First-principles data

Compound & Symmetry & Theory & Modulus of rigidity (G) [GPa] & Modulus of elasticity [GPa] \\
\hline
cadmium germanium phosphide chalcopyrite & - & r2SCAN meta-GGA & 39 & 99 \\
Rb2SrF4 & Pbam & r2SCAN+rVV10 & 14 & 36 \\
YSb4Te2 & No. 166 & r2SCAN+D4 & 16 & 43 \\
Zr4HgN3 & No. 194 & r2SCAN meta-GGA & 97 & 248 \\
Al3Be2As3Te2 & No. 44 & r2SCAN meta-GGA & 44 & 108 \\
IrRhP & No. 216 & r2SCAN meta-GGA & 101 & 270 \\
InNi4Y & No. 216 & r2SCAN meta-GGA & 58 & 154 \\
Zn2CdMgS4 & No. 25 & r2SCAN meta-GGA & 25 & 68 \\